Computed values

- vitreous SiO2, reaction Si-O + CH3OH → Si-OCH3 + H-O of one molecule with one Si-O bond, for one 1.63 Å Si–O bond chosen for its low-energy transition state, attacked Si coordinated by 4 O, leaving O by 2 Si, Si–O–Si angle 125°: r2SCAN+rVV10 (remark: this method missed its lab check on reaction energies; a learned potential made the glass) reaction energy ΔE referenced to the isolated molecule and the bare glass, negative if favorable -0.72 eV
- W(110), with half a layer of O in threefold hollows (2×1) versus amorphous SiO2 with 4.1 OH per nm², initial uptake of (cyclopentadienyl)tris(dimethylamido)hafnium with no inhibitor, under 10 Pa of precursor: transition-state theory on r2SCAN+rVV10 (no better than guessing on published processes) (remark: this method missed its lab check on sticking probabilities; first steps on ideal surfaces, not a film's selectivity; one patch of a glass that a learned potential made; the slab has a lower form; this approach missed its lab check on selectivity; uptake on O-covered W may be too high) log10 of the uptake rate on O-covered W over that on SiO2 (150 °C) 0.0
- 3C-SiC (F-43m), B on C's site, 3C polytype, charge 0, spin 1/2, about C1 symmetry, nucleus: Si with 3 C at 1.87 to 1.88 Å and 1 B at 2.02 Å, 2.02 Å from the atom with the most spin: r2SCAN on HSE06 geometries (remark: the isotropic part lacks core polarization) ²⁹Si isotropic hf coupling (A_xx + A_yy + A_zz)/3 -44.1 MHz, axial spin-dipolar term b of the ²⁹Si A-tensor (A∥ = a_iso + 2b) -22.3 MHz
- elementary step CH2NH* + * → CHNH* + H* on Rh(111): RPBE//rev-vdW-DF2 E_TS − E_IS, with the adsorbed reactant as initial state 0.52 eV, E_a,app (from the gas-phase reactant) -0.30 eV
- α-alumina, aluminum-site vacancy, net magnetization 3 μB (q = 0), 2 μB (q = -1): HISS (remark: the spin is unsure) mass-weighted atomic displacement between the relaxed 0 and -1 charge states 1.59 amu^½ Å, largest atom displacement on changing charge state, 0/-1 0.17 Å
- Cl-passivated Si(110), reaction H2(g) + Cl* → H* + HCl(g) (exchange with a surface group; the two bonds swap partners) at a surface Si atom, 1.25 nm² supercell: ωB97M-V//r2SCAN+rVV10 with a CCSD(T) cluster correction (remark: not checked against measurements; a higher saddle may lie on the way; includes the strain of a crowded layer) activation barrier relative to the adsorbed state 2.15 eV, apparent activation energy (TS relative to the separated reactants) 2.10 eV, reverse activation barrier measured from the adsorbed final state 2.04 eV
- the gas-phase protolysis Ir(MeCp)(cod) + CH3OH → Ir(CH3O)(cod) + MeCpH, MeCpH: 1-methylcyclopentadiene, cod: 1,5-cyclooctadiene: PW6B95-D3(BJ)//ωB97X-D3(BJ) (remark: the same calculation in ωB97M-V missed its lab check on transition metals' reaction enthalpies) ΔH_rxn at 298 K 186.7 kJ/mol
- interstitial O in amorphous In-Ga-Zn oxide (In:Ga:Zn = 1:1:4), at a site where it rests at charge 0 as a peroxide ion, with O bonded to Zn at 1.94 Å, Zn at 2.02 Å, Zn at 2.26 Å, and O bonded to In at 2.11 Å, In at 2.19 Å: HSE06 (relaxed in HSE06) (remark: a learned potential made the glass; not checked against measurements, and a related check on crystals missed; the RPA puts such levels lower in energy; one site in one model) charge-state transition level (0/2-) under the CBM 0.82 eV
- gas-phase dissociation SnH2(py)⁻ → SnH2⁻ + pyridine, py: pyridine: ωB97M-V//ωB97X-D3(BJ) (remark: not checked against measurements) dissociation energy at 0 K 0.38 eV
- Al0.67Sc0.33N (wurtzite), Gd content 2.08% of cation sites, 0 GPa, one Al31Sc16GdN48 quasirandom supercell, spatially uniform +P to −P switching through P6_3/mmc: DFT-LDA half the switched polarization along c 107.1 μC cm⁻²
- CH3C(CH)N adsorbed on the Co/Si-terminated CoSi(100) surface: RPBE//rev-vdW-DF2 (remark: the same calculation in rev-vdW-DF2 missed its lab check) formation energy relative to CH4(g), NH3(g) and H2(g) 4.23 eV
- Sb-doped SnO2 (P42/mnm, 6.25% of Sn sites substituted, 1.7×10²¹ cm⁻³), host at its undoped r2SCAN lattice constants, with an ordered array of neutral impurities: r2SCAN meta-GGA (remark: not checked against measurements) spin–orbit coupling (SOC) contribution to the Fermi level position above the conduction band bottom for rigid-band filling of the pure host to the same electron density -0.001 eV
- the reaction Me-amd* + HCOOH* → HMe-amd* + HCOO* on Ru(10-11), HMe-amd: N,N'-dimethylacetamidine, Me-amd: N,N'-dimethylacetamidinate: rev-vdW-DF2 (remark: not checked against measurements) ΔE_rxn (species adsorbed separately) -0.56 eV
- baddeleyite (zirconia), hydrogen interstitial defect adjacent to a fluorine interstitial defect, q = 0, point group C1: r2SCAN meta-GGA (remark: the structure may be metastable in r2SCAN) length of the defect's H-O bond 0.970 Å, H···A distance (A = nearest acceptor faced by the defect H, here O) 1.864 Å, length of the shortest F–Zr bond at the defect center 2.139 Å, net spin magnetic moment 0 μ_B
- non-crystalline In-Ga oxide of metal composition In:Ga = 1:2, In atom (bonded to 5 O; 3.67 Å from the defect) at an O vacancy (charge 0; the missing O was bonded to 2 In and 2 Ga; nearest metals Ga at 1.8 Å, In at 1.8 Å, Ga at 2.2 Å, In at 2.8 Å and Ga at 3.5 Å): r2SCAN meta-GGA (remark: such values missed their lab check, which had only other elements; a learned potential made the glass; includes a lasting rearrangement of the glass) C_Q (e²qQ/h) of ¹¹⁵In 352 MHz, asymmetry parameter of the nuclear quadrupole interaction 0.45
- amorphous In-Ga-Zn-O (In:Ga:Zn = 3:1:1), In atom (bonded to 5 O at 2.06 to 2.35 Å), defect-free quenched configuration #4: r2SCAN with semicore states (remark: such values missed their lab check, which had only other elements; a learned potential made the glass) C_Q (e²qQ/h) of ¹¹⁵In -314 MHz
- clean Al(111), surface Al atom (bonded to 6 Al, and to Cl of the adsorbate; 0.3 Å above the adsorbate-free surface's top heavy atom) beside the adsorbed product of the step MoO2Cl2 → MoO2Cl* + Cl*, adsorbed at an areal density of 0.91/nm²: r2SCAN ΔSCF on r2SCAN+rVV10 geometries (remark: its lab check passed, but had no case like this; not fully relaxed in its magnetic state; the product may have lower forms) binding energy E_b of the aluminum 2p3/2 level with respect to the Fermi energy after calibration to one experimental line 73.07 eV, Al 2p3/2 relative binding energy (substrate line set to zero) 0.42 eV, Al 2p3/2 initial-state shift vs. the substrate line 0.36 eV, final-state component of the Al 2p3/2 CLS (referenced to the substrate line) 0.06 eV
- orthorhombic Hf0.5Zr0.5O2 sandwiched between W(001) electrodes with 6.0 additional O atoms/nm², mean line of the regular Hf atoms 3 to 5.5 Å from the metal in the orthorhombic Hf0.5Zr0.5O2 in a stack: r2SCAN ΔSCF (remark: one small model of the interface; the stack has a lower, rebuilt form; the oxide's binding energies are probably too high) Hf 4f XPS binding energy difference (solid vs. Fermi level minus gas-phase HfF4 vs. vacuum level) -8.49 eV
- CdSe (F-43m), extrinsic stacking fault on (111): LDA on r2SCAN geometries electron potential-energy step across the fault, towards the cation face 0.040 eV
- alpha-quartz germanium dioxide (P3_121), hydrogen interstitial defect adjacent to an oxygen-site vacancy, charge 0, spin 1/2, about C1 symmetry, nucleus: Ge with 3 O at 1.78 to 2.17 Å, 2.78 Å from the atom with the most spin: PBEsol on HSE06 geometries (remark: this charge is never the stable one; the isotropic part lacks core polarization) ⁷³Ge Fermi contact hyperfine interaction -574 MHz, ⁷³Ge dipolar hyperfine constant T (A∥ = a_iso + 2T) -2.71 MHz
- AlMe2Cl adsorbed on W(110), with half a layer of O in threefold hollows (2×1), intact molecule, surface coverage 0.88 nm^-2: r2SCAN+rVV10 (remark: not checked against measurements; counts from the monomer, though the vapour can be largely dimers; at best metastable, as a reacted form is lower in r2SCAN+rVV10) adsorption energy, negative when adsorption is favourable -1.91 eV
- individual C atom on the (111) surface of Pd: transition-state theory on r2SCAN+rVV10 with PBEsol's prefactor (remark: this method missed its lab check on barriers; the slab's magnetism may be an artefact) k_hop per path along the easiest direction (T = 25 °C) 240 s⁻¹, k_hop per path along the easiest direction (T = 100 °C) 34000 s⁻¹, k_hop per path along the easiest direction (T = 250 °C) 1e+07 s⁻¹, k_hop per path along the easiest direction (T = 400 °C) 2.3e+08 s⁻¹
- reaction of [Ca(H2O)8]²⁺ with H3SiO4⁻ in water to give [Ca(H3SiO4)(H2O)6]⁺ and 2 H2O, ligand, in any protonation state: silicate: r2SCAN-D4/SMD//B3LYP-D4 with 12 explicit outer waters (remark: the same calculation in ωB97M-V/SMD missed its lab check; the method's mean absolute error on like measurements is 1.9 log units) log stability constant (log₁₀ K) at 25 °C 1.7
- p(2×2)-O/Ir(111) (0.25 ML, fcc hollow), O atom (bonded to C; one of 6 alike) of intact adsorbed dicobalt hexacarbonyl tert-butylacetylene, adsorbed at an areal density of 0.98/nm²: r2SCAN ΔSCF on r2SCAN+rVV10 geometries (remark: its lab check passed, but had no case like this; at best metastable, as a reacted form is lower; a charge-transfer final state, so the main line may lie higher) binding energy E_b of the oxygen 1s level with respect to the Fermi energy after calibration to one experimental line 533.25 eV